Calculated properties

PBEsol+D3(BJ) gives KNaAg2Se2 in P-3m1 (remark: doubtful: it relaxed to a cell whose proportions differ from the given one's by over 8%) a calculated minimum direct band gap of 0.095 eV.

vdW-DF-cx predicts that Mg2NiN2 in C2/m (+1.5% (001) biaxial strain) (remark: doubtful: it relaxed to a cell whose proportions differ from the given one's by over 8%) has a total energy per atom referenced to zero strain of 4.020 meV atom⁻¹ and an average of the two in-plane principal stresses (tension taken as positive) of 3.565 GPa.

PBEsol gives PtSbSe in Pmn2_1 (remark: without LO-TO splitting) a highest optical phonon frequency at Γ of 210 cm-1.

B3PW91 gives stannite Ag2CdSnSe4 a calculated minimum direct band gap of 0.974 eV.